According to revPBE, BeCd2ZnSe4 in Pm (biaxially strained by +1.5% in the (100) plane, cell otherwise fixed) has a CBM effective mass of 0.11 mₑ.